Task: estimate the DFT-PBEsol result for NiPtGeSi (space group #31).
Answer: formation energy -0.53 eV per atom

Task: estimate the DFT-PBEsol result for ordered ZnSe0.5S0.5 (space group #8).
Answer: volume 20.8 Å³ per atom

As measured, bulk ZrO2 (phase not stated) has a band gap of 5.6 eV.
Q: What does DFT-PBEsol give for the (100) ferroelectric orthorhombic ZrO2 surface (10.5 Å thick film)?
A: The calculated band gap is 3.55 eV.

Task: estimate the hybrid DFT (HSE06) result for TaNbAs4 (space group Cm).
Answer: calculated band gap 0.00 eV

Task: estimate the DFT-PBEsol result for Ag replacing Cd (Ag_Cd) (next to 3 Se and 1 Te) in Hg3Cd3Se2Te4 (space group #156) (substitution level 1/9).
Answer: lattice constant a 4.483 Å, lattice constant c 22.07 Å, mean distance from the doped site to its 4 nearest neighbours 2.677 Å and change in volume per atom -0.856 %

Task: estimate the DFT-PBEsol result for the (010) ordered Mg0.25Cd0.25Zn0.5O surface (space group #38) (11.8 Å thick film).
Answer: work function 5.50 eV

Q: What does DFT (LDA) give for RhMnP4 (space group #10)?
A: The shortest distance between two atoms is 2.190 Å.

Task: estimate the MEAM (force field) result for the (110) L10 PdFe surface (space group #123) (3.8 Å thick film).
Answer: surface energy 2.02 J/m²